With DFT (r2SCAN), we obtain for Pd7Ga3 in C2/m a crystallographic density D<sub>x</sub> of 10.81 g/cm^3, a ΔE vs. competing phases of 1 meV/atom, a cohesive energy of the solid of 4.31 eV atom⁻¹ and a total DOS at the Fermi energy of 0.28 per eV per atom.